{"compound": "AlB2-type TiB2", "system": "neutral boron vacancy, 24-atom cell", "method": "DFT-PBEsol", "density of states within about 0.4 eV of the Fermi level [states/eV per atom]": 0.263}